Computed values

We ran DFT-PBEsol on the band of the As-H stretch of AsH2 bonded to Ge (the lower in wavenumber of 2 such; one mode per cell) at the reacting site after the step AsH3(g) → AsH2* + H* (at neighbouring atoms of two dimers in one row (bare Ge and bare Ge)) on clean Si(001)-2×1 (2.4 nm² cell) (remark: not checked against measurements; the product may have lower forms) and found that its absolute IR intensity A per cell (E-field perpendicular to the surface) is 5.3 km/mol.
We ran rev-vdW-DF2 on a 5-layer stack of WSe2 in AbA BcB CbC BaB AcA stacking (sites labeled bottom to top, uppercase for anions and lowercase for cations) (remark: not checked against measurements) and found that its out-of-plane distance between the interfacial atomic planes of layers 1 and 2 from the bottom is 3.185 Å, its out-of-plane distance between the interfacial atomic planes of layers 2 and 3 from the bottom is 3.178 Å, its out-of-plane distance between the interfacial atomic planes of layers 3 and 4 from the bottom is 3.186 Å and its out-of-plane distance between the interfacial atomic planes of layers 4 and 5 from the bottom is 3.185 Å.
When a Zn atom (bonded to 4 O; 3.21 Å from the defect) at interstitial H (charge -1; as H on metal; nearest metals In at 1.7 Å, Ga at 2.5 Å, Ga at 2.6 Å, Zn at 3.2 Å and Ga at 3.3 Å) in amorphous mixed oxide of indium, gallium and zinc in the atomic proportions 2:2:1 is calculated with DFT-r2SCAN (remark: not checked against measurements; a learned potential made the glass; usually not the lowest form at this charge; includes a lasting rearrangement of the glass; without the cell's charged background, about 0.2 eV higher per unit of positive charge; with the core hole its sign may differ), the Zn 1s binding energy shift in the initial-state approximation, relative to the Zn mean in the pristine film is 0.16 eV and the Zn 1s binding energy shift without final-state effects, relative to the same atom in the absence of the defect is 0.01 eV.
We ran DFT-r2SCAN on Sn on La's site next to a vacancy of La in hexagonal La2O3 in P-3m1 (in the lowest form on its migration path) (remark: a rival form or path lies close; depends on the cell's size; not checked against measurements) and found that its lowest eigenvalue of the elastic dipole tensor in charge state -2, with the Fermi level at the VBM (positive for lattice expansion) is -5.5 eV, its intermediate principal double-force moment of the defect (elastic dipole, positive = expansive), charge -2, Fermi level at the top of the valence band is -0.6 eV and its P_max(q = -2, EF = E_VBM), largest eigenvalue of the elastic dipole tensor (positive = expansion) is 5.0 eV.
When the intermediate in the aqueous cleavage of the Hf-N bond of Hf(NH2)3-NHHf(NH2)3 (a cluster model of a nitrogen-rich nitride of Hf) by HF (3 further explicit waters, etchant at 1 mol/L, a path on which the metal first binds the new group; at this point: with the bond whole and a new group other than water on the metal) is calculated with B3LYP-D4/C-PCM, the interatomic distance r(Hf-N) for the bond to the departing group is 2.289 Å.
We ran r2SCAN on a learned potential's geometries on an extra Cl atom in amorphous Ta2N (mean over cells) (remark: an unconverged hop may be higher; a learned potential made the glass) and found that its mean hop length along the easiest endless path is 1.3 Å.
When a surface Zn atom (bonded to 3 O, and to O of the adsorbate; 1.4 Å below the adsorbate-free surface's top heavy atom; one of 2 alike) beside reacted acetylacetone (enol) (split into C5H7O2 (on Zn) and H (on O)) on hydroxylated wurtzite ZnO(0001) (5.6 bridging OH/nm²) (surface coverage 0.92 nm⁻²) is calculated with r2SCAN+rVV10 (remark: the slab has an unscreened polarization field; other products may be lower), the minimum bond distance r_min(Zn–O) is 1.93 Å, the longest Zn–O bond length is 1.95 Å and the substrate–adsorbate bond distance d(Zn–O) is 2.01 Å.
We ran r2SCAN+rVV10 on initially bare NiAl(110), after adsorbing 13.0 O per nm² (0.92 nm² cell) (remark: a rebuilt layer, which a real surface needn't reach; r2SCAN+rVV10's magnetism here may be an artefact) and found that its no. of broken back bonds (whole cell) is 58.
We ran PBEsol ΔSCF on r2SCAN geometries on a nearest-neighbor C_Ge–H_i pair in Ge (at the measured lattice, charge -1, atom: Ge with 3 Ge at 2.47 Å and 1 C at 3.17 Å, 2.1 Å from the defect) (remark: such values missed their lab check; one k-point can split like atoms by about 0.3 eV) and found that its Ge 2p core-level shift (CLS) referenced to the ideal bulk crystal is -0.88 eV.
When Cl substituting for Ni at the metastable form of the coincidence interface of NiAl(110) with N-terminated wurtzite AlN(000-1) (lowest-energy site, one solute atom per 0.93 nm², 8:11 surface unit cell match, twist angle 12.4°, AlN strain 3.7% and -2.7%) is calculated with DFT-r2SCAN (remark: an idealized interface, with no sites tried inside the AlN; the clean interface may be only metastable), the minimum Cl-Al distance from the solute is 2.25 Å, the minimum Cl-Ni distance from the solute is 2.27 Å, the minimum Cl-N distance from the solute is 2.82 Å, the net atomic charge of the Cl solute (Bader) is -0.88 e and the chlorine solute atomic volume from Voronoi analysis is 16.0 Å³.
We ran ωB97M(2)//PBE0-D3(BJ) on the gas-phase reaction Ge(NMe2)(OH)3 → Ge(NMe2)(OH)2 + OH (remark: not checked against measurements) and found that its bond dissociation enthalpy at 298 K is 437.0 kJ mol⁻¹.
When an O atom (bonded to 2 In and 2 Zn; 3.88 Å from the defect) at an O vacancy (charge +2; the missing O was bonded to 1 In, 1 Ga and 1 Zn; nearest metals Ga at 2.3 Å, In at 2.5 Å, Zn at 2.7 Å, Ga at 2.7 Å and Ga at 3.2 Å) in amorphous InGaZnO4 is calculated with DFT-r2SCAN (remark: not checked against measurements; a learned potential made the glass; without the cell's charged background, about 0.2 eV higher per unit of positive charge; with the core hole its sign may differ), the O 1s binding energy shift in the initial-state approximation, relative to the O mean in the pristine film is 0.29 eV and the O 1s binding energy shift without final-state effects, relative to the same atom in the absence of the defect is 0.15 eV.
When wurtzite Al0.75Sc0.25N containing 16.7 at.% lanthanum relative to total cations ((0001) film, equibiaxial strain +1%, one SQS realization (Al28Sc12La8N48), single polarization domain) is calculated with r2SCAN+rVV10 (remark: not checked against measurements), the elastic constant C11 is 215 GPa, the elastic constant C12 is 124 GPa, the elastic constant C13 is 113 GPa, the elastic constant C33 is 200 GPa and the elastic constant C44 is 70 GPa.
We ran DD-r2SCAN on a vacancy of O in Si2N2O in Cmc21 (net spin 1 μB at charge -1 and 0 μB at charge -2) (remark: a lower electronic state was found; such barriers missed their lab check, and real ones can be far lower) and found that its classical e⁻ capture barrier (CCD curve crossing, q_initial = -1) is 0.08 eV and its Eb (Marcus), electron capture, q = -1 is 0.10 eV.
We ran r2SCAN + Boltzmann transport with a constant relaxation time on Ca2Pt2Ge in C2/c (r2SCAN structure, axes b < c < a) (remark: this method missed its lab check on Hall coefficients for a constant mean free path; the mean Hall coefficient's sign depends on the scattering that is assumed; so anisotropic that a polycrystal's value can lie far from the mean) and found that its ordinary ⟨RH⟩ (295 K, B → 0, orientation average) is 0.383 ×10⁻¹⁰ m³/C.
We ran LC-ωPBE-D3(BJ)/SMD//B3LYP-D4 on aqueous Si-O bond rupture in the Si(NH2)(OH)2-OSiH3 cluster model of Si oxynitride with HF2⁻ as the etching species (explicit solvation by 3 further H2O, 1 mol dm⁻³ etchant, by an associative mechanism) (remark: this method missed its lab check; probably overstates the barrier, as another protonated group would leave first) and found that its overall free-energy barrier ΔG‡ (25 °C, largest climb from the reactants or any earlier minimum) is 67.0 kJ mol⁻¹ and its lg(k/s⁻¹) per bond from Eyring theory at 25 °C and c(etchant) = 1 mol/L is 1.0.
We ran r2SCAN+rVV10 on the reaction Pb* + 2 F* + CH3OH(g) → Pb vacancy + PbF(OCH3)(g) + HF(g) at a top Pb atom (originally bonded to 7 F) on β-PbF2(111) (1.35 nm² cell) (remark: this method missed its lab check on which materials etch; the vacancy's form may be peculiar to r2SCAN+rVV10) and found that its overall reaction energy, normalised to the number of atoms removed is 3.28 eV.
When the gas-phase dissociation nPrCOOH → CH3CH2CH2CO2 + H (parent molecule: butyric acid) is calculated with r2SCAN-D4//ωB97X-D3(BJ) (remark: not checked against measurements), the bond dissociation energy at 0 K is 4.26 eV.
When an isolated neutral Rh–Tl atom pair (lowest-energy state found, ratio of the interatomic potential to the unscreened nuclear repulsion) is calculated with scalar-relativistic r2SCAN (remark: not checked against measurements), the screening function φ(0.4 Å) is 0.0622, the screening function φ(0.45 Å) is 0.0488, the screening function φ(0.5 Å) is 0.0389, the screening function φ(0.6 Å) is 0.0259, the screening function φ(0.7 Å) is 0.0174 and the screening function φ(0.8 Å) is 0.0117.
When a free-standing (110) film of 8 cation layers cut from polar orthorhombic (Pca21) ZrO2 (polar axis c, at +1.5% biaxial strain, bare) is calculated with HSE06 on r2SCAN+rVV10 geometries (remark: not checked against measurements), the specific surface energy (mean of both faces, relative to the equally strained crystal) is 1.46 J m⁻², the formation energy from unstrained monoclinic (P21/c) bulk is 520.0 meV per cation, the ΔE_bulk of the parent crystal at the same strain vs. the strain-free m-phase (P21/c) is 83.5 meV per cation and the absolute value of the vacuum-level discontinuity across the film is 0.01 eV.
We ran transition-state theory on rev-vdW-DF2//r2SCAN+rVV10 on the reaction Sb (adatom) + Si (top layer) → Sb (top layer) + Si (adatom) (an adatom's exchange into the top layer) on clean strained-Si (001) surface (2×1, −3.0% in-plane strain) (surface cell area 2.22 nm²) (remark: not checked against measurements) and found that its log10 of the rate constant in s⁻¹ at 400 °C is 5.7, its log10 of the rate constant in s⁻¹ at 600 °C is 7.4, its log10 of the rate constant in s⁻¹ at 800 °C is 8.4 and its log10 of the rate constant in s⁻¹ at 1000 °C is 9.1.
We ran PBEsol on rescaled r2SCAN geometries on one H atom captured by the Al monovacancy in cubic AuAl2 in Fm-3m, cubic (1 Au and 1 Al around the H atom, energy to form the vacancy counted, H2 gas as the H source, removed Al placed in a pure Al reservoir) (remark: not checked against measurements) and found that its E_sol (no ZPE) is 2.11 eV and its ZPE-corrected solution energy (ZPE from r2SCAN) is 2.14 eV.
We ran rev-vdW-DF2 on CH4 on Al-terminated RuAl(100) with a preadsorbed CH3 density of 5.6 × 10¹⁴ cm⁻² (1.07 nm² surface supercell) and found that its d_C–H of the adsorbed species is 1.10 Å.
We ran scalar-relativistic r2SCAN on an isolated pair of neutral Co and Sb atoms (lowest electronic state found, the interaction energy over the bare nuclei's repulsion) (remark: not checked against measurements) and found that its screening function φ(0.3 Å) is 0.130, its screening function φ(0.35 Å) is 0.102, its screening function φ(0.4 Å) is 0.0817, its screening function φ(0.45 Å) is 0.0663, its screening function φ(0.5 Å) is 0.0529 and its screening function φ(0.6 Å) is 0.0338.